Computed values

r²SCAN+D3(BJ)-ATM predicts that H_O (6-fold site) in T′-La₂CuO₄ [I4/mmm] (1 out of 20) has a DOS near EF (about ±0.4 eV) of 0.108 states/eV per atom. rSCAN predicts that neutral Vac_Yb in C15 YbIr₂ (supercell size: 24 atoms) (remark: doubtful: the average over energy may be far from the value at the Fermi level itself, and can even change the other way) has a DOS near EF (about ±0.4 eV) of 0.979 states/eV per atom. HSE06 hybrid DFT gives neutral Vac_Ti (site 3 of 3) in Ti₃Ta₂Nb₂Ru₇ [Pm] (supercell size: 28 atoms) a DOS near EF (about ±0.4 eV) of 0.458 states/eV per atom. BEEF-vdW gives Ag_Mg in Ca₂MgZn₄Ge₃ [P4̄m2] (1 out of 4) a DOS near EF (about ±0.4 eV) of 0.220 states/eV per atom. DFT (PBEsol) gives a neutral N vacancy (next to 1 Hf, 2 Ti and 3 Zr) in HfZr2TiN4 [C2/m] (32-atom cell) a DOS near EF (about ±0.4 eV) of 0.371 states/eV per atom. r2SCAN meta-GGA gives K_Ba (14-fold site) in Ba₄SrInAl₅ [P6̄m2] (1 out of 12) a DOS near EF (about ±0.4 eV) of 0.615 states/eV per atom. r2SCAN meta-GGA gives B substituting for C (site 4 of 5) in NbWSi3C5 [P3m1] (1 in 20) a DOS near EF (about ±0.4 eV) of 0.273 states/eV per atom. HSE06 hybrid DFT predicts that Se_N (next to 4 Nb and 2 Zr) in ZrNbCN [Pmm2] (1 out of 8) has a DOS near EF (about ±0.4 eV) of 0.215 states/eV per atom. r2SCAN meta-GGA predicts that a neutral Al vacancy (5-fold site) in La2AuZn4Al3 [P-4m2] (30-atom cell) has a DOS near EF (about ±0.4 eV) of 0.494 states/eV per atom. r²SCAN+SOC predicts that Ti₂IrRh₉ [P4/mmm] has a DOS near EF (about ±0.4 eV) of 0.851 states/eV per atom. r2SCAN meta-GGA gives Ta₃WS₇Se [Cm] a DOS near EF (about ±0.4 eV) of 0.485 states/eV per atom. AM05 predicts that TaSn₃S₈ [P2/m] has a DOS near EF (about ±0.4 eV) of 0.175 states/eV per atom. DFT (PBEsol) gives I substituting for Cl in Tl2InTiCl6 [R-3] (1 in 18) a DOS near EF (about ±0.4 eV) of 0.406 states/eV per atom, a spin polarization around the Fermi energy of 94.80 %, a total magnetic moment per cell of 3 μB and a max. atomic spin moment ms of 0.862 μB. DFT (PBEsol) predicts that neutral Oᵢ in HfZrTaS₆ [P312] (supercell size: 27 atoms) has a DOS near EF (about ±0.4 eV) of 0.303 states/eV per atom. DFT (PBEsol) predicts that Mn_Cu in IrRhCuSi [F4̄3m] (1 out of 8) has a DOS near EF (about ±0.4 eV) of 0.409 states/eV per atom, a spin polarization around the Fermi energy of 8.59 %, a total magnetic moment per cell of 4.31 μB and a max. atomic spin moment ms of 3.421 μB. DFT (PBEsol) predicts that Ru₂NiCuAl₄ [Cm] has a DOS near EF (about ±0.4 eV) of 0.355 states/eV per atom. DFT (PBEsol) predicts that Au_Co in delafossite PdCoO₂ (1 out of 7) has a DOS near EF (about ±0.4 eV) of 0.456 states/eV per atom. SOGGA gives Ga_Sc (next to 2 As, 3 Sb and 1 Te) in Sc₄Sb₂AsTe [P2/m] (1 out of 16) a DOS near EF (about ±0.4 eV) of 0.319 states/eV per atom. DFT (PBEsol) predicts that Se_N in Ti₂AlN [P6₃/mmc] (1 out of 8) has a DOS near EF (about ±0.4 eV) of 0.470 states/eV per atom. r²SCAN+SOC gives Sn substituting for In in CaAu2In [P63/mmc] (1 in 8) a DOS near EF (about ±0.4 eV) of 0.363 states/eV per atom. DFT (PBEsol) gives W_Ti (site 1 of 2) in Ti₂NbMo₃N₆ [R3] (1 out of 8) a DOS near EF (about ±0.4 eV) of 0.355 states/eV per atom. r2SCAN meta-GGA predicts that neutral Ga_Te in Y₄GaTeSe₂ [P2/m] (supercell size: 32 atoms) has a DOS near EF (about ±0.4 eV) of 0.342 states/eV per atom. DFT (PBEsol) predicts that Sb substituting for As in Al2PAs [R-3m] (5.56% Sb) has a DOS near EF (about ±0.4 eV) of 0.298 states/eV per atom. DFT-LDA gives MgYRh₂Sn₂ [C2/m] a DOS near EF (about ±0.4 eV) of 0.507 states/eV per atom. vdW-DF2 predicts that TiMo₃S₇Se [Pm] has a DOS near EF (about ±0.4 eV) of 0.334 states/eV per atom. r2SCAN meta-GGA gives neutral Vac_Ag (next to 5 Ag and 7 Pt) in Pt₂Ag [P3] (supercell size: 36 atoms) a DOS near EF (about ±0.4 eV) of 0.799 states/eV per atom. DFT (PBEsol) predicts that Pb₂CdSSe₂ [I4mm] has a DOS near EF (about ±0.4 eV) of 0.138 states/eV per atom. HSE06 hybrid DFT predicts that neutral Vac_S (next to 6 Sc) in Sc₂ZrS₃ [P6₃/mmc] (supercell size: 36 atoms) has a DOS near EF (about ±0.4 eV) of 0.333 states/eV per atom. HSE06 hybrid DFT predicts that Zn_Al (site 2 of 2) in La₅InAl₄ [P4/mmm] (1 out of 16) has a DOS near EF (about ±0.4 eV) of 0.358 states/eV per atom. r²SCAN+rVV10 predicts that neutral Nb_Mn (site 1 of 4) in Nb₃Mn₈Ir [P3m1] (supercell size: 36 atoms) has a DOS near EF (about ±0.4 eV) of 1.134 states/eV per atom. DFT (PBEsol) gives Sc₃Ti₂TaN₆ [C2/m] a DOS near EF (about ±0.4 eV) of 0.319 states/eV per atom. DFT (PBEsol) predicts that Cu substituting for Ir in Ti4IrAu [P4/mmm] (1 in 4) has a DOS near EF (about ±0.4 eV) of 0.636 states/eV per atom.